DFT results

| Compound | Space group | Theory | Crystal density [g/cm^3] | Mean distance to the closest neighbouring atom [Å] | Lattice parameter a [Å] | Lattice parameter c [Å] | Mean bond length at the Hf site for 9-fold coordination [Å] |
|---|---|---|---|---|---|---|---|
| GeHf2S2Si | P-4m2 | DFT-PBEsol | 8.763 | 2.598 | 3.540 | 7.889 | 2.717 |